{"compound": "low-density amorphous InGaZnO4 (5.53 g/cm³)", "system": "Zn atom (bonded to 4 O at 1.93 to 2.02 Å), quenched sample no. 6, free of defects", "method": "r2SCAN", "remark": "such values missed their lab check; a learned potential made the glass", "⁶⁷Zn quadrupole coupling C_Q (eQV_zz/h) [MHz]": -26.3, "quadrupole asymmetry parameter η": 0.80}
{"compound": "a-SiO2 with a surface OH coverage of 4.1 per nm²", "system": "reaction O-[C3H9Si]* + AlCl3 → O-AlCl2* + [C3H9Si]Cl at a full inhibitor layer of (dimethylamino)trimethylsilane (bound by SiMe3(NMe2) + H* → SiC3H9* + C2H7N; 2.8 per nm²), 1.45 nm² supercell, gas pressure 10 Pa", "method": "transition-state theory on rev-vdW-DF2//r²SCAN+rVV10", "remark": "not checked against measurements; one patch of a glass that a learned potential made; the slab has a lower form; with estimated vibrations", "log10(r_net / s⁻¹) per site at 150 °C, competing reactions neglected": -6.8, "log10(r_net / s⁻¹) per site at 250 °C, competing reactions neglected": -5.6, "log10(r_net / s⁻¹) per site at 350 °C, competing reactions neglected": -4.9}